Au(100) [Fm-3m]/GaN(110) [F-43m] stack, lattice match 2 | r2SCAN+rVV10 | minimum interfacial distance: 2.16 Å | potential step due to the interface dipole: 0.347 eV